Simulation summary

1. glaserite-type V₂LuK₃O₈: GGA-PBEsol computed band gap E_g 3.38 eV
2. intermetallic ZrPtCuAl (space group F-43m): HSE06 hybrid DFT computed band gap E_g 0.00 eV
3. Re2SSeTe2 (space group P3m1): rVV10 computed band gap E_g 0.00 eV
4. ordered In₀.₂Ga₀.₄Al₀.₄As (space group I-4m2), -1.5% uniaxial strain parallel to [110]: r2SCAN meta-GGA computed band gap E_g 1.08 eV